Simulation summary

Q: What does PBEsol ΔSCF on r2SCAN+rVV10 geometries give for a Zn atom (in CH3Zn; bonded to C, and to 2 O of the surface) of reacted ZnMe2 (split into CH3Zn (on O) and CH3 (on In)) on bare amorphous InGaZnO4 (coverage 0.86 per nm²) (remark: not checked against measurements; one small patch, and a learned potential made the glass; other products may be lower)?
A: The core-level Zn 2p3/2 binding-energy shift (relative to Zn bonded to 2 C in gaseous ZnMe2) is -1.45 eV.